compound  space group  case  functional  work function [eV]
PtRu(11-20) surface  P-6m2, No. 187  slab thickness = 8.2 Å  r²SCAN+rVV10  5.06
CuMn2Sn(1 0 0) surface  Ama2, No. 40  slab thickness = 8.6 Å  DFT-PBEsol  4.48